r2SCAN meta-GGA run on stannite Cu2HgSnS4 (remark: without LO-TO splitting) finished: highest zone-center phonon = 343 cm-1